- the gas-phase dissociative electron attachment e⁻ + Ta(NtBu)(NEtMe)2 → Ta(NEtMe)2 + NtBu⁻: PBE0-D3(BJ)//ωB97X-D3(BJ) (remark: not checked against measurements) thermochemical threshold energy at 0 K 5.65 eV
- polar o-ZrO2 with 12.5% of the cations replaced by B and 3.12% of the O sites left vacant as compensation, cell relaxed to zero stress, single Zr28B4O62 SQS, all units switched together via the tetragonal structure: r2SCAN+rVV10 (remark: the polar phase is strongly distorted; the band's highest image may be no saddle; the tetragonal structure is distorted) volume per cation site (at the transition state) 33.70 Å³, calculated band gap (at the transition state) 4.30 eV
- gas-phase reaction Si(OMe)3(Me-amd) → Si(OMe)3 + Me-amd, Me-amd: N,N'-dimethylacetamidinato: a collision-limit estimate on CCSD(T)//PBE0-D3(BJ) (remark: not checked against measurements; the program warned about an electronic state) log10 of an upper bound on the high-pressure rate constant in s⁻¹ (200 °C) -29.2, log10 of an upper bound on the high-pressure rate constant in s⁻¹ (300 °C) -20.5, log10 of an upper bound on the high-pressure rate constant in s⁻¹ (400 °C) -14.4
- W [#229], freestanding 1.19-nm-thick (111)-oriented thin film, 13 monolayers: PBEsol on rescaled r2SCAN geometries (remark: this method missed its lab check on elements' work functions) work function 4.21 eV
- monoclinic ZrO2 [#14], Cr(Zr) center, total magnetic moment 0 μB for q = +2 and 1 μB for q = +1: DFT-r2SCAN (remark: the same atoms are lower as another defect; the spin is unsure; a lower electronic state was found; such barriers missed their lab check, and real ones can be far lower) Marcus capture barrier (electron capture at charge +2) 2.19 eV
- initially bare Al(100), after adsorbing 12.6 F per nm², 1.27 nm² cell: r2SCAN+rVV10 (remark: a rebuilt layer, which a real surface needn't reach) mean Bader charge before the modification (surface Al bonded to 1 F of the added atoms) 0.00 e, mean Bader charge after the modification (surface Al bonded to 1 F of the added atoms) 0.45 e, mean length of the intact back bonds to Al before the modification (surface Al bonded to 1 F of the added atoms) 2.842 Å, mean length of the intact back bonds to Al after the modification (surface Al bonded to 1 F of the added atoms) 2.888 Å
- neutral H atom interacting with a neutral Si atom in vacuum, lowest electronic state located, positive if the negative end points away from Si: scalar-relativistic r2SCAN dipole moment (0.05 Å apart) 0.00 D, dipole moment (0.07 Å apart) 0.02 D, dipole moment (0.1 Å apart) 0.03 D, dipole moment (0.125 Å apart) 0.02 D, dipole moment (0.15 Å apart) 0.00 D, dipole moment (0.2 Å apart) -0.01 D
- NdAlO3 with the ilmenite structure, fully relaxed, space group R-3: r2SCAN+rVV10 (remark: not checked against measurements; the ilmenite-type cell's phonons weren't tested) mean bond length of Nd 2.349 Å, effective coordination number of Nd 5.4, mean bond length of Al 1.944 Å, effective coordination number of Al 5.9
- Al2Ca [Fd-3m], Al vacancy: RPBE + dilute-defect thermodynamics (remark: the same calculation in r2SCAN missed its lab check on diffusion in compounds) effective (Arrhenius) formation energy at 300 °C (stoichiometric crystal) 1.19 eV, effective (Arrhenius) formation energy at 300 °C (0.2 at.% excess Al) 1.59 eV, effective (Arrhenius) formation energy at 300 °C (0.2 at.% excess Ca) 0.63 eV
- adsorbed H2 on clean Cu2O(111), adsorbed without dissociation, 0.81/nm²: RPBE-D3//r2SCAN+rVV10 (remark: distant slab atoms move, so it may depend on the cell's size; the surface is metastable, as it has a lower form) adsorption energy (negative if bound) -0.30 eV
- amorphous TiO2 with 4.1 OH per nm², tetrakis(dimethylamido)hafnium adsorbed on a full inhibitor layer of aniline (bound by aniline + OH* → C6H6N* + H2O; 2.7 per nm²), less one molecule per cell,, 1.46 nm² cell: transition-state theory on rev-vdW-DF2//r2SCAN+rVV10 (remark: not checked against measurements; one patch of a glass that a learned potential made; with estimated vibrations) Arrhenius activation energy of molecular desorption (250 °C) 1.86 eV, log10 of the rate constant of molecular desorption in s⁻¹ (150 °C) 0.8, log10 of the rate constant of molecular desorption in s⁻¹ (250 °C) 5.0, log10 of the rate constant of molecular desorption in s⁻¹ (350 °C) 7.9
- reaction 1/2 [RuF5]2(g) + 5/2 CH3CH2OH(g) → Ru(s) + 5/2 CH3CHO(g) + 5 HF(g): ωB97M(2) with measured sublimation enthalpies (remark: the same calculation in ωB97M-V missed its lab check) reaction enthalpy at 298 K -2.65 eV
- dried amorphous SiO2, with strained, exposed Si and 1.4 free OH per nm², MoOCl4 adsorbed, 1.45 nm² cell: transition-state theory on rev-vdW-DF2//r2SCAN+rVV10 (remark: not checked against measurements; one patch of a glass that a learned potential made; the slab has a lower form) Arrhenius activation energy of molecular desorption (250 °C) 0.60 eV, log10 of the rate constant of molecular desorption in s⁻¹ (150 °C) 10.3, log10 of the rate constant of molecular desorption in s⁻¹ (250 °C) 11.7, log10 of the rate constant of molecular desorption in s⁻¹ (350 °C) 12.6
- 4-layer WSe2 slab in the AbA CaC AcA CaC stacking configuration, site letters run upward through the stack, cations lowercase and anions uppercase: HSE06-D3(BJ) on r2SCAN+rVV10 geometries (remark: not checked against measurements) electrostatic potential step (vacuum above minus below) 45.9 mV, out-of-plane 2D polarization (positive upward) 0.406 pC/m
- GaN:Gd (16.7 cat%), layered hexagonal structure with the layers fixed flat, εxx = εyy = -2% referred to the wurtzite phase's (0001) plane, one SQS realization, Ga40Gd8N48: DFT-PBEsol (remark: not checked against measurements) energy relative to the wurtzite film 501.2 meV per formula unit
- Ti cluster of 6 atoms on the Si(111) surface, each top Si site bearing a single CH3, best structure from the search, no reaction with the substrate: DFT-PBEsol (remark: the same calculation in r2SCAN+rVV10 missed its lab check; may include a change of the surface itself; rests on an intact structure that is metastable against reacting with the surface) energy per atom relative to the bulk metal 2.40 eV, binding energy per atom against free atoms (positive if bound) 3.42 eV, energy to split into adsorbed clusters of 4 and 2 atoms 2.81 eV, energy to split into adsorbed clusters of 3 and 3 atoms 5.27 eV
- gas-phase reaction TeH(OEt) → TeH(OH) + C2H4: transition-state theory on CCSD(T)//PBE0-D3(BJ) (remark: not checked against measurements) log10 of the high-pressure rate constant in s⁻¹ (200 °C) -13.8, log10 of the high-pressure rate constant in s⁻¹ (300 °C) -9.0, log10 of the high-pressure rate constant in s⁻¹ (400 °C) -5.6
- polar orthorhombic (Pca21) Hf0.5Zr0.5O2 with Pb on 6.25% of the cation sites and compensating vacancies on 3.12% of the O sites, stress-free, one quasi-random Hf15Zr15Pb2O62 cell, uniform polarization reversal with oxygen crossing the cation planes, through Pbcm: r2SCAN+rVV10 volume per cation site (at the transition state) 33.13 Å³, calculated band gap (at the transition state) 3.35 eV
- bare TiN(100), Hf atom (in Cl2Hf; bonded to 2 Cl, and to N of the surface) of the adsorbed product of the step HfCl3* → HfCl2* + Cl* (earlier: HfCl4 dissociates at its bond to Cl), coverage 0.86 per nm²: r2SCAN ΔSCF on r2SCAN+rVV10 geometries (remark: its lab check passed, but had no case like this; its calibration, in a metal, may not carry over; the product may have lower forms; less sure for a transition metal in a compound) core-level Hf 4f7/2 binding energy (from the Fermi level, calibrated to one measured line) 15.14 eV
- H interstitial (H_i) near the interface, nitrided SiO2 on 4H-SiC polar faces, 1.9 Å into the amorphous SiO2 from interface 1, the Si face, (0001), of 4H-SiC against nitrided SiO2, bonded to 1 N at charge +1, bonded to 1 Si at charge -1, Fermi level at the VBM of 4H-SiC, against H2 molecules: DFT-HSE06 (remark: one site in one model; not checked against measurements) formation energy (charge +1) -1.52 eV, formation energy (charge 0) 2.29 eV, formation energy (charge -1) 3.08 eV
- gaseous HI⁻, doublet, in loosely held pieces, anion of: hydrogen iodide: ωB97X-D3(BJ) Hirshfeld charge on the I atom -0.79 e, Hirshfeld charge on the H atom -0.21 e, Hirshfeld spin population on the I atom 0.33, Hirshfeld spin population on the H atom 0.67
- bcc-Mo Σ5 (001) twist grain boundary containing Ta, substitutional (Mo replaced), solute loading 2.01 atoms per nm²: LAK + Landauer transport (remark: the same calculation in r2SCAN missed its lab check on pure metals' clean boundaries; may not be converged) specific resistance added to the clean boundary's 0.070 fΩ m², specific resistance 1.26 fΩ m², mean electron reflection probability 60.0 %, Landauer conductance per area 0.4780 ×10¹⁵ S/m²
- elementary step *CH + *O → *C + *OH over Ni(111): rev-vdW-DF2 (remark: this method missed its lab check) activation barrier from the separately adsorbed reactants 1.81 eV
- aqueous cleavage of the Ge-O bond of Ge(GeH3)3-OGeH3 (a cluster model of germanium's native oxide) by OH⁻, 3 additional explicit H₂O, etchant at 1 mol L⁻¹, associative reaction path: PBE0-D3(BJ)/SMD//B3LYP-D4 (remark: this method missed its lab check; the change with temperature is unreliable; rough, as its top isn't a saddle) log10 of the Eyring rate per bond in s⁻¹ (80 °C, 1 mol/L of etchant) 5.5
- Al-Re compound Al6Re [#63]: PBEsol + Boltzmann transport (remark: the same calculation in r2SCAN missed its lab check) phonon-limited resistivity at 295 K (along a) 79.8 μΩ cm, phonon-limited resistivity at 295 K (along b) 37.4 μΩ cm, phonon-limited resistivity at 295 K (along c) 39.7 μΩ cm, phonon-limited resistivity at 295 K (averaged over directions) 46.6 μΩ cm
- oxygen interstitial (O_i) in amorphous In-Ga oxide with In:Ga = 1:5, peroxo species when q = 0, r(O–Ga) = 1.91, 2.07 Å and, for the partner atom, r(O′–Ga) = 1.98, 2.29 Å: DFT-r2SCAN (remark: a learned potential made the glass; not checked against measurements, and a related check on crystals missed; the RPA puts such levels lower in energy; one site in one model) transition level below conduction band (0/-2) 0.94 eV
- InGaZnO4 (amorphous, bare surface), surface Zn atom (bonded to 3 O, and to F of the adsorbate; 1.6 Å below the adsorbate-free surface's top heavy atom) beside intact adsorbed WF6, 0.86 nm⁻² coverage: HSE06 ΔSCF on r2SCAN+rVV10 geometries (remark: its lab check passed, but had no case like this; one small patch, and a learned potential made the glass; partly dissociated, with a bond stretched by over 18%; a bond of the surface opens) core-level Zn 2p3/2 binding-energy shift (relative to the substrate's own line) 0.50 eV
- WNiP2 (tungsten nickel phosphide) [#194], r²SCAN geometry: HSE06 + Boltzmann transport with a constant mean free path (remark: the same calculation in r2SCAN missed its lab check) ordinary weak-field Hall coefficient at 295 K (negative if electron-like) (field along a) 1.34 ×10⁻¹⁰ m³/C, ordinary weak-field Hall coefficient at 295 K (negative if electron-like) (field along c) -15.0 ×10⁻¹⁰ m³/C, ordinary weak-field Hall coefficient at 295 K (negative if electron-like) (averaged over directions) -4.09 ×10⁻¹⁰ m³/C
- fluorinated α-Al2O3 (0001) surface with an F coverage of 15.3 nm⁻², reaction Al* + F* + SiCl4(g) → AlCl* + SiFCl3(g) at a top Al atom (originally bonded to 3 O and 3 F), surface unit cell of 1.37 nm²: rev-vdW-DF2//r2SCAN+rVV10 (remark: not checked against measurements) reaction energy of the ligand's uptake 0.62 eV
- gas-phase reaction GaMe2I → GaMeI + Me: a collision-limit estimate on ωB97M-V//PBE0-D3(BJ) (remark: not checked against measurements) log10 of an upper bound on the high-pressure rate constant in s⁻¹ (200 °C) -15.5, log10 of an upper bound on the high-pressure rate constant in s⁻¹ (300 °C) -9.6, log10 of an upper bound on the high-pressure rate constant in s⁻¹ (400 °C) -5.4
- cyclo[CH2CH2CH2CH2CH2CH]* on Rh(211): rev-vdW-DF2 shortest bond from adsorbate C to surface Rh 2.09 Å, shortest bond from adsorbate H to surface Rh 1.88 Å, C-H bond length within the adsorbate 1.17 Å, longest C-C bond length within the adsorbate 1.54 Å
- gas-phase reaction Si(iPr)4 → SiH(iPr)3 + propene: ωB97M-V//PBE0-D3(BJ) (remark: not checked against measurements) reaction enthalpy at 298 K 106.2 kJ/mol, Gibbs energy of reaction at 298 K and 1 bar 46 kJ/mol, Gibbs energy of reaction at 500 K and 1 bar 5 kJ/mol, Gibbs energy of reaction at 700 K and 1 bar -36 kJ/mol